Simulation summary

PBEsol predicts that the band of the rock of CH3 bonded to Si (mixed with the motion of the slab's own bonds; the highest in wavenumber of 3 such; 4 modes per cell) at the reacting site before the step O-H* + HfCl4 → O-HfCl3* + HCl on (101) surface of low cristobalite (SiO2) carrying 2.4 Me3SiO and 2.4 OH groups per nm² (cell covering 1.6 square nanometres) (remark: not checked against measurements; one of several forms of this termination; less sure, as it couples to atoms that were held; rough, from few k-points) has a sum of the two in-plane components of the infrared intensity per cell of 330 km/mol.
rev-vdW-DF2 predicts that the band of the symmetric Si-Cl stretch of Cl bonded to Si (mixed with the motion of the slab's own bonds; Si-Si stretch of Si bonded to three Cl and Si; the lower in wavenumber of 2 such; one mode per cell) at the reacting site after the step SiCl4(g) → SiCl3* + Cl* (at two bonded surface atoms (bare Si and bare Si)) on otherwise H-terminated Si(110) (cell covering 1.3 square nanometres) (remark: not checked against measurements; the product may have lower forms; less sure, as it couples to atoms that were held) has an IR band intensity per simulation cell (electric field along the surface normal) of 2.8 km/mol.